Simulation summary

| formula | system | functional | remark | result |
|---|---|---|---|---|
| amorphous InGaZnO4 (a-InGaZnO4) | Ga atom (bonded to 4 O; 3.68 Å from the defect) at interstitial H (charge -1; as H on metal; nearest metals Ga at 1.6 Å, Zn at 1.7 Å, In at 2.9 Å, Zn at 3.0 Å and Zn at 3.5 Å) | HSE06 on r2SCAN geometries | such values missed their lab check; a learned potential made the glass; usually not the lowest form at this charge; includes a lasting rearrangement of the glass | quadrupole coupling C_Q of ⁷¹Ga -17.8 MHz |
| amorphous ternary oxide containing indium and gallium in a mole ratio of 1 to 5 | Ga atom (bonded to 4 O; 2.97 Å from the defect) at interstitial H (charge -1; as a hydroxyl; nearest metals Ga at 2.4 Å, Ga at 2.4 Å, In at 2.5 Å, In at 2.6 Å and Ga at 3.0 Å) | r2SCAN meta-GGA | such values missed their lab check; a learned potential made the glass; metals trap two of the electrons, and in HSE06 such forms are almost never as stable as charge +1 | quadrupole coupling C_Q of ⁷¹Ga 9.6 MHz; field-gradient asymmetry η 0.54 |